Calculated properties

HSE06 predicts that La6RhSn2 in P31m has a density of states within about 0.4 eV of the Fermi level of 1.029 states/eV per atom.
rVV10 predicts that an isolated sheet of WMoS3Se in Pmn21 (3 monolayers) has a cleavage energy of 0.50 J/m2.
r²SCAN+D3(BJ) predicts that TiAsS4 in P2/m has a formation energy of -0.80 eV/atom.
PBEsol predicts that V_La⁰ (8-fold site) in La5SnGe2 in Fmmm (32-atom supercell, referenced to the pure elements) (remark: doubtful: this method may have relaxed the cell to another structure than the given one) has a formation energy of 1.96 eV.
PET-OMat-S (machine-learned potential) predicts that ZrNiSi in I4/mmm (remark: without LO-TO splitting) has a highest zone-center phonon frequency of 375 cm-1.
PBEsol predicts that the (110) surface of Ag7Cu3 in P4mm (6.0 Å film) has a work function of 4.58 eV.
rVV10 predicts that a sheet of γ-InSe in R3m (3 layers) has a cleavage energy of 0.33 J/m2.
PBEsol gives a (0 0 1) slab of Ta2Mn in I4/mmm (t_film = 19.3 Å) a work function of 4.43 eV.
r2SCAN gives Fe substituting for Rh in C15 LaRh2 in Fd-3m (1 in 16) (remark: doubtful) a density of states within about 0.4 eV of the Fermi level of 0.590 states/eV per atom.
r2SCAN gives YSc2ZrSb2 in I4mm a lattice constant a of 4.223 Å and a lattice constant c of 16.17 Å.
HSE06 gives a (1 0 0) slab of Cu8P in I4/mmm (t_film = 11.3 Å) a calculated band gap of 0.00 eV.
r²SCAN+SOC predicts that Ru_Ti⁰ in Ti2RuB2 in P4/mbm (30 atoms per supercell) has a density of states within about 0.4 eV of the Fermi level of 0.382 states/eV per atom.
PET-OMAD-S (machine-learned potential) predicts that ZnSiSbAs in I212121 has a bulk modulus of 61 GPa.
BEEF-vdW gives Li3Ag2O4 in C2/m a volume of 11.7 Å³/atom.
HSE06 gives YAgO in P4/nmm a calculated band gap of 0.00 eV.
HSE06 gives Ca2SiGeO6 in Fm-3m a volume of 9.7 Å³/atom.